Computed values

Na2Nb3F9 [C2/m] / r2SCAN shifted to the HSE06 gap / ideal PCE at 0.5 μm absorber thickness (direct transitions only) 8.0 %
C18H20N4O4 [P1] / r2SCAN+rVV10 shifted to the HSE06 gap / ideal PCE at 0.5 μm absorber thickness (direct transitions only) 1.1 %
LiFe2F6 [P42/mnm] / r2SCAN+U shifted to the HSE06 gap / ideal PCE at 0.5 μm absorber thickness (direct transitions only) 2.8 %
C14H17BF2N4 [P-1] / r2SCAN+rVV10 shifted to the HSE06 gap / ideal PCE at 0.5 μm absorber thickness (direct transitions only) 21.9 %
KCo2F6 [C2/m] / r2SCAN+U shifted to the HSE06 gap / ideal PCE at 0.5 μm absorber thickness (direct transitions only) 4.7 %
Cs2BiF6 [Fm-3m] / r2SCAN shifted to the HSE06 gap / ideal PCE at 0.5 μm absorber thickness (direct transitions only) 3.4 %
InAl2Br8 [C2/m] / r2SCAN+rVV10 shifted to the HSE06 gap / ideal PCE at 0.5 μm absorber thickness (direct transitions only) 6.9 %
Rb2ClF6 [I4/mmm] / r2SCAN shifted to the HSE06 gap / ideal PCE at 0.5 μm absorber thickness (direct transitions only) 9.2 %